{"compound": "TaNb", "space_group": "Cmmm", "method": "PBE", "density of states within about 0.2 eV of the Fermi level [states/eV per atom]": 1.424, "mean Fermi velocity [10⁵ m/s]": 5.282}
{"compound": "In4Ga2PAs5", "space_group": "P3m1, no. 156", "system": "at 1.5 gigapascals", "method": "PBEsol", "volume [Å³ per atom]": 25.3}
{"compound": "Cs2LiAsI6", "space_group": "P4/mmm, no. 123", "system": "(001) in-plane biaxial strain of +3%, no out-of-plane cell relaxation", "method": "PBE+D3(BJ)", "computed band gap [eV]": 0.00}
{"compound": "NbTiSi4", "space_group": "F222", "system": "on the lattice of HfTiSi4", "method": "PBE", "density of states within about 0.2 eV of the Fermi level [states/eV per atom]": 0.271}
{"compound": "B2 nickel monoaluminide", "space_group": "Pm-3m, no. 221", "system": "(110) in-plane biaxial strain of +1.6%, no out-of-plane cell relaxation", "method": "EAM (force field)", "lowest optical phonon at the zone centre (negative if imaginary) [cm⁻¹]": 298.0}
{"compound": "Mg6S5Te", "space_group": "P3m1, no. 156", "method": "PET-OMat-S (machine-learned potential)", "shear modulus (Hill average) [GPa]": 16.67, "Young's modulus (Hill average) [GPa]": 44.97, "elastic constant C11 [GPa]": 74.41, "elastic constant C12 [GPa]": 40.64, "elastic constant C13 [GPa]": 36.93, "elastic constant C33 [GPa]": 69.33}
{"compound": "PtGe (platinum monogermanide)", "space_group": "F-43m, no. 216", "method": "PBE", "remark": "without LO-TO splitting", "highest zone-center phonon frequency [cm⁻¹]": 222}
{"compound": "ordered Sn0.25Si0.25Ge0.5", "space_group": "Cm, no. 8", "system": "-1% (100) biaxial strain", "method": "PET-OMAD-S (machine-learned potential)", "volume [Å³ per atom]": 24.3}